According to rVV10, C<sub>4</sub>H<sub>4</sub>GaI<sub>3</sub>N<sub>2</sub> [#2] has a formation energy of -0.28 eV/atom.

According to DFT (LDA), NaZnBi [P4/nmm] has a formation energy of -0.15 eV/atom.